Simulation summary

According to r2SCAN+rVV10, wurtzite AlN with substitutional Ti (4.17% of cations) and substitutional C (4.17% of anions) (stress-free, Al46Ti2C2N46 SQS supercell, one configuration) has a V/N_cation of 20.99 Å³, a c/a axial ratio of 1.592 and an average internal cell parameter u, in units of c of 0.3828.
According to ωB97M-V/SMD//B3LYP-D4, the aqueous oxidation of the Ge-Si bond of GeH-Si at a corner of a ten-atom cage cut from silicon and capped with H, as on a (111) face, with Si elsewhere (a cluster model of SiGe) by H2O2 (3 additional explicit water molecules, 1 M etchant, stepwise oxidation) (remark: this method missed its lab check) has a reactant-complex free energy at 25 °C, referenced to the free reactants of 26.3 kJ mol⁻¹, a ΔG of the pre-cleavage intermediate measured from the separated reactants at 25 °C of 97.8 kJ mol⁻¹, a Gibbs energy of the second transition state relative to the separated reactants (Ge-O forms, Ge-Si breaks, O-O breaks and 2 H transfers, 25 °C) of 125.5 kJ/mol and a relative Gibbs energy of the post-reaction complex (25 °C, separated reactants as zero) of -374.9 kJ mol⁻¹.
According to r2SCAN meta-GGA, interstitial W in tetragonal BaTiO3 in P4mm (remark: the perfect host is probably unstable at 0 K; the spin is unsure; a lower state may be missing; the guest may have taken a host atom's site) has a number of unpaired spins in charge state +6 of 0.0, a number of unpaired spins in charge state +4 of 2 and a number of unpaired spins in charge state +3 of 1.
At the r2SCAN meta-GGA level, a nickel vacancy defect adjacent to platinum on the nickel site in B31 NiSi (at the global minimum of its migration energy profile) (remark: a rival form or path lies close; not checked against measurements) shows a defect relaxation volume of 3.7 Å³.